r2SCAN+rVV10 gives wurtzite Al0.67Sc0.33N with 8.33% La on the cation sublattice ((0001) film at +2% biaxial strain, one quasi-random Al28Sc16La4N48 cell) a calculated density of 3.763 g/cm3, an effective polar phonon frequency perpendicular to the c axis of 525 cm-1 and an effective polar phonon frequency for E ∥ c of 412 cm-1.

ωB97M-V//r2SCAN+rVV10 predicts that HfI4 adsorbed on a full inhibitor layer of trimethoxy(propyl)silane (bound by Si(nPr)(OMe)3 + H* → SiC5H13O2* + CH4O; 2.5 per nm²), less one molecule per cell, on amorphous HfO2 surface bearing 6.7 OH groups per nm² (1.19 nm² cell) (remark: not checked against measurements; includes a rearrangement of the surface; one patch of a glass that a learned potential made) has a molecular E_ads, negative for exothermic adsorption of -1.72 eV.

r2SCAN+rVV10 gives polar orthorhombic (Pca21) Hf0.5Zr0.5O2 with La on 12.5% of the cation sites and Nb on 12.5% of the cation sites (stress-free, one quasi-random Hf12Zr12La4Nb4O64 cell, single domain, axis 1 the long one and 3 along the polarization as counted from fluorite) (remark: not checked against measurements; linear only in small strains) an effective piezoelectric coefficient d33,f of a clamped film along c of -13.90 pm/V.

rev-vdW-DF2//r2SCAN+rVV10 predicts that the reaction [C6H6N]* + HfCp(NMe2)3 → NMe2* + [C6H6N]Hf(C5H5)(NMe2)2 (HfCp(NMe2)3 = (cyclopentadienyl)tris(dimethylamido)hafnium) at a full inhibitor layer of aniline (bound by aniline → C6H6N* + ½ H2; 5.4 per nm²), less one molecule per cell, on bare Cu(111) (1.48 nm² cell) (remark: not checked against measurements; a surface atom is drawn up, over an unknown barrier) has an adsorbed-product state energy with respect to the isolated reactants of 0.53 eV and an overall energy change of reaction from isolated reactants to isolated products of 1.24 eV.

B3LYP-D4/C-PCM with 12 explicit outer waters predicts that the [Zn(C2H4NO2)(H2O)4]⁺ cation in water (octahedral, singlet, ligand bound by 1 amine N and 1 carboxyl O; ligand, in any protonation state: glycinate) has a mean zinc–carboxyl oxygen bond length of 2.124 Å, an average distance from zinc to the coordinated amino nitrogen of 2.141 Å, a mean Zn–O(water) bond distance of 2.162 Å, a number of solute–outer water hydrogen bonds with the solute as donor of 9 and a H-bond count with outer waters (solute as acceptor) of 5.

r2SCAN with semicore states predicts that a Zn atom (bonded to 4 O at 1.91 to 2.10 Å) in amorphous In-Ga-Zn oxide (In:Ga:Zn = 1:1:2) (defect-free, quenched sample 2) (remark: such values missed their lab check; a learned potential made the glass) has a zinc-67 quadrupolar coupling C_Q of 38.9 MHz.

rev-vdW-DF2//r2SCAN+rVV10 predicts that the reaction Ga* + 3 F* + 3 iPrOH(g) → Ga vacancy + Ga(OiPr)3(g) + 3 HF(g) at a top Ga atom (originally bonded to 3 F and 2 O) on (010) surface of fluorinated β-Ga2O3, 11.6 F atoms/nm² (1.37 nm² cell) (remark: r2SCAN+rVV10 missed its lab check on which materials etch; the surface is metastable, as it has a lower form) has an overall ΔE per removed atom of 4.58 eV.

DFT-r2SCAN predicts that an In atom (bonded to 6 O; 3.68 Å from the defect) at an O vacancy holding two H (charge 0; as two H on metals; the missing O was bonded to 4 In; nearest metals In at 2.1 Å, In at 2.2 Å, In at 2.7 Å, In at 3.0 Å and In at 3.5 Å) in amorphous ternary oxide containing indium and zinc in a mole ratio of 2 to 1 (remark: such values missed their lab check, which had only other elements; a learned potential made the glass; the structure isn't a minimum in HSE06) has a ¹¹⁵In NQCC (C_Q) of -75 MHz and an asymmetry parameter η of the electric field gradient tensor of 0.67.

RPBE on r2SCAN+rVV10 geometries predicts that Ni (single atom) / free-standing pristine 1L GaS (remark: the same calculation in r2SCAN+rVV10 missed its lab check) has an E_ads at the most favorable site, referenced to the isolated atom, positive for binding of 3.11 eV and a transition-state energy for penetration relative to the free atom of -1.48 eV.

DFT-HSE06 gives an In–vacancy defect pair (In_Zn–V_Zn) in zinc(II) oxide (ZnO) (charge +1, spin 1, about Cs symmetry, nucleus: O with 4 Zn at 1.95 to 1.98 Å, 3.01 Å from the atom with the most spin, mean of 2 alike) a ¹⁷O principal hyperfine coupling constant (smallest in magnitude) of 0.84 MHz, an intermediate-magnitude principal value of the ¹⁷O hyperfine tensor of 0.88 MHz, a largest-magnitude principal value of the ¹⁷O hyperfine tensor of -8.38 MHz and a core-polarisation term of the isotropic ¹⁷O HFCC of 2.56 MHz.

r2SCAN+rVV10 predicts that the reaction HfCp(OMe)3 → C8H13HfO3* + H* (by C-H scission; HfCp(OMe)3 = (cyclopentadienyl)trimethoxohafnium) at a full inhibitor layer of butanethiol (bound by BuSH → C4H9* + S* + ½ H2; 2.7 per nm²) on clean (110) facet of W (1.48 nm² cell) (remark: not checked against measurements) has a transition-state energy relative to the separated reactants of 0.41 eV, an Ea from the adsorbed state of 1.31 eV, a transition-state destabilization by the inhibitor (positive if raised), inhibited minus uninhibited surface at their respective best sites of 3.71 eV and an adsorbed-product state energy with respect to the isolated reactants of -0.85 eV.

r2SCAN + Landauer transport predicts that W at the bcc Mo Σ19(116)[1-10] STGB (substituting for Mo, 3.27 solute atoms per nm²) (remark: this method missed its lab check on pure metals' clean boundaries; the solute hardly binds there; the solute's site lies off the boundary plane; may not be converged) has a solute contribution to the specific grain boundary resistance of 0.010 fΩ m², a Sharvin-corrected specific resistance of 0.861 fΩ m², a 1 − T̄ (T̄ = mean electron transmission probability) of 51.6 % and a ballistic Landauer conductance per unit area of 0.5993 ×10¹⁵ S/m².